First-principles data

## Si–N bond cleavage in the silicon nitride cluster model Si(NH₂)(OH)₂-N(SiH₃)₂ by HF with HCl in aqueous solution, 3 further explicit waters, etchant at 1 mol/L, its parts already together, associative path
ωB97M-V/C-PCM//B3LYP-D4 results
remark: this method missed its lab check; the change with temperature is unreliable; probably overstates the barrier, as another protonated group would leave first; ωB97M-V's Si-N barriers are far below those from measured etch rates
log10 of the Eyring rate per bond in s⁻¹ (80 °C, 1 mol/L of preassociated etchant): 8.7

## step HBr* + O* → OH* + Br* on the (110) surface of tetragonal MoSi₂, Mo/Si-terminated
harmonic transition-state theory on r2SCAN+rVV10//rev-vdW-DF2 results
remark: the same calculation in rev-vdW-DF2 missed its lab check on barriers
log10 of the forward rate constant in s⁻¹ (200 °C, per site at unit coverages): 9.6
log10 of the forward rate constant in s⁻¹ (300 °C, per site at unit coverages): 10.1
log10 of the forward rate constant in s⁻¹ (400 °C, per site at unit coverages): 10.4
log10 of the backward rate constant in s⁻¹ (300 °C, per site at unit coverages): 3.8